amorphous phase of InGaZnO4 (3 K/ps quench), O atom (bonded to 3 In and 1 Ga; 3.81 Å from the defect) at an O vacancy holding one H (charge -1; as H on metal; the missing O was bonded to 3 In; nearest metals In at 1.6 Å, In at 2.1 Å, In at 2.2 Å, Ga at 2.9 Å and Ga at 3.5 Å) by LAK on r2SCAN geometries (remark: such values missed their lab check; a learned potential made the glass; metals trap two of the electrons, and in HSE06 such forms are almost never as stable as charge +1) → nuclear quadrupole coupling constant C_Q of ¹⁷O 2.13 MHz